Computed values

Task: estimate the r2SCAN on HSE06 geometries result for the F_{O}–F_{O} complex in rutile titania (#136) (charge 0, spin 1, about C2 symmetry, nucleus: Ti with 6 O at 2.00 to 2.03 Å, with the most spin, mean of 2 alike) (remark: hardly checked against measurements for such a metal; much of the isotropic part may be the PAW potential's error; the orbital term is left out, and may be large; in a test radical the isotropic part was over 25% off the all-electron value).
Answer: isotropic hyperfine parameter a for ⁴⁷Ti 4.32 MHz